- C₈H₁₄CuN₄O₆ in P2₁: r2SCAN+rVV10 B/G ratio 2.63, longitudinal sound velocity 4.15 km s⁻¹, transverse acoustic velocity 2.08 km s⁻¹, mean sound speed 2.34 km s⁻¹, ΘD 343 K, amorphous limit of the lattice thermal conductivity 1.1 W m-1 K-1
- Mg₃NiPd₂ in P4/mmm: r²SCAN (remark: metallic, and in good metals electrons carry most of the heat) B/G ratio 3.23, longitudinal sound velocity 4.75 km s⁻¹, transverse acoustic velocity 2.22 km s⁻¹, mean sound speed 2.50 km s⁻¹, ΘD 302 K, amorphous limit of the lattice thermal conductivity 0.84 W m-1 K-1
- CrRh₂Cu in P4/mmm: r²SCAN (remark: metallic, and in good metals electrons carry most of the heat) B/G ratio 2.27, longitudinal sound velocity 5.61 km s⁻¹, transverse acoustic velocity 2.95 km s⁻¹, mean sound speed 3.30 km s⁻¹, ΘD 417 K, amorphous limit of the lattice thermal conductivity 1.2 W m-1 K-1
- WFe3 in Fm-3m: r²SCAN (remark: metallic, and in good metals electrons carry most of the heat) B/G ratio 2.15, longitudinal sound velocity 5.50 km s⁻¹, transverse acoustic velocity 2.95 km s⁻¹, mean sound speed 3.29 km s⁻¹, ΘD 422 K, amorphous limit of the lattice thermal conductivity 1.2 W m-1 K-1
- MgMnSn₄ in I4/mcm: r²SCAN (remark: metallic, and in good metals electrons carry most of the heat) B/G ratio 1.91, longitudinal sound velocity 3.63 km s⁻¹, transverse acoustic velocity 2.01 km s⁻¹, mean sound speed 2.24 km s⁻¹, ΘD 234 K, amorphous limit of the lattice thermal conductivity 0.52 W m-1 K-1
- C₁₉H₂₄N₄O₂ in P1: r2SCAN+rVV10 B/G ratio 2.41, longitudinal sound velocity 3.96 km s⁻¹, transverse acoustic velocity 2.04 km s⁻¹, mean sound speed 2.29 km s⁻¹, ΘD 333 K, amorphous limit of the lattice thermal conductivity 1.1 W m-1 K-1
- CaYZnIn in F4̄3m: r²SCAN (remark: metallic, and in good metals electrons carry most of the heat) B/G ratio 1.53, longitudinal sound velocity 4.34 km s⁻¹, transverse acoustic velocity 2.56 km s⁻¹, mean sound speed 2.84 km s⁻¹, ΘD 287 K, amorphous limit of the lattice thermal conductivity 0.61 W m-1 K-1
- FePdCu in C2/m: r²SCAN (remark: metallic, and in good metals electrons carry most of the heat) B/G ratio 2.95, longitudinal sound velocity 5.09 km s⁻¹, transverse acoustic velocity 2.46 km s⁻¹, mean sound speed 2.77 km s⁻¹, ΘD 351 K, amorphous limit of the lattice thermal conductivity 1.0 W m-1 K-1